Calculated properties

r2SCAN meta-GGA predicts that Sn at the coincidence interface of Cu(111) with N-terminated TiN(111) (one solute atom per 0.66 nm², matched at 4:3 surface cells, rotated by 30°, TiN strained by -2.4% and -2.4%) (remark: not checked against measurements; an idealized interface, with no sites tried inside the TiN) has a lowest segregation energy, referenced to a substitutional site in bulk Cu (negative values favour segregation) of 0.07 eV.
r2SCAN meta-GGA gives Cu (fcc) sigma-7 (321)[-111] symmetric tilt grain boundary with S solute (substituted for the most compressed Cu atom, one solute atom per 0.96 nm² of grain boundary) (remark: this method missed its lab check) an energy of the segregated solute minus that of the solute on a substitutional site in bulk Cu of -1.09 eV.
DFT (PBEsol) predicts that tantalum at the coincidence-lattice interface of copper (111) with the nitrogen-terminated (0001) face of WC-type TaN (one impurity atom per 0.66 nm², near-coincidence match of 4:3 surface cells, in-plane rotation 30°, misfit accommodated by straining TaN -0.6% and -0.6%) (remark: not checked against measurements; an idealized interface, with no sites tried inside the TaN; the two sides sheared, so it depends on the coverage) has a lowest segregation energy, referenced to a substitutional site in bulk Cu (negative values favour segregation) of -2.94 eV.
r2SCAN meta-GGA gives Bi at the coincidence interface of Cu(111) with Al-terminated α-Al2O3(0001) (substituting for Cu 1.4 Å from the interface plane, one solute atom per 0.72 nm², matched at 13:4 surface cells, rotated by 13.9°, Al2O3 strained by -4.2% and -4.2%) (remark: not checked against measurements; an idealized interface, with no sites tried inside the Al2O3; the cell's two interfaces act on each other across the thin layer) an energy of the segregated solute minus that of the solute on a substitutional site in bulk Cu of -1.06 eV.
r2SCAN meta-GGA gives manganese at the commensurate interface between Cu(111) and the Ta-terminated (0001) surface of trigonal Ta2N (substituting for Cu 3.2 Å from the interface plane, one solute atom per 0.72 nm², matched at 13:9 surface cells, rotated by 13.9°, Ta2N strained by -1.2% and -1.2%) (remark: not checked against measurements; an idealized interface, with no sites tried inside the Ta2N) an energy of the segregated solute minus that of the solute on a substitutional site in bulk Cu of -0.03 eV.
RPBE predicts that sulfur at the coincidence interface of copper (111) with silicon-terminated 3C-SiC(111) (one impurity atom per 0.72 nm², near-coincidence match of 13:9 surface cells, in-plane rotation 13.9°, misfit accommodated by straining SiC -1.4% and -1.4%) (remark: not checked against measurements; an idealized interface, with no sites tried inside the SiC) has a lowest segregation energy, referenced to a substitutional site in bulk Cu (negative values favour segregation) of -1.27 eV.
r2SCAN meta-GGA predicts that Co at the coincidence boundary between Cu (111) and hexagonal wurtzite AlN (000-1) terminated by N (one impurity atom per 0.72 nm², near-coincidence match of 13:9 surface cells, in-plane rotation 13.9°, misfit accommodated by straining AlN -2.2% and -2.2%) (remark: not checked against measurements; an idealized interface, with no sites tried inside the AlN) has a lowest segregation energy, referenced to a substitutional site in bulk Cu (negative values favour segregation) of -0.27 eV.
RPBE predicts that Cl solute at the CSL-matched Cu(111)‖Ru(0001) interface (one solute atom per 0.72 nm², with Ru strained -2.7% and -2.7% to fit a 13:12 surface-cell match at 16.1° rotation) (remark: not checked against measurements; an idealized interface, with no sites tried inside the Ru) has a lowest segregation energy, referenced to a substitutional site in bulk Cu (negative values favour segregation) of -0.41 eV.
r2SCAN meta-GGA predicts that Zr at the coincidence interface of Cu(111) with bcc Ta(110) (substituting on the most compressed Cu site, one solute atom per 0.78 nm², matched at 14:10 surface cells, rotated by 10.2°, Ta strained by 3.1% and -2.7%) (remark: not checked against measurements; an idealized interface, with no sites tried inside the Ta) has an energy of the segregated solute minus that of the solute on a substitutional site in bulk Cu of 0.04 eV.
r2SCAN meta-GGA predicts that Pt at the coincidence interface of Cu(111) with β-Si3N4(0001) (substituting on the most compressed Cu site, one solute atom per 0.50 nm², matched at 9:1 surface cells, rotated by 0°, Si3N4 strained by -0.3% and -0.3%) (remark: not checked against measurements; an idealized interface, with no sites tried inside the Si3N4) has an energy of the segregated solute minus that of the solute on a substitutional site in bulk Cu of -0.10 eV.